Formula; Symmetry; Method; Remark; Mixing energy relative to GaN and GaAs in the Fm-3m structure [meV atom⁻¹]
Ga8As5N3; I4/mmm; DFT-PBEsol; doubtful: the cell and its end members may not have kept one structure; 400.4
Ga4As3N; No. 221; SCAN+rVV10; doubtful: it includes the strain energy of another functional's geometry; 368.8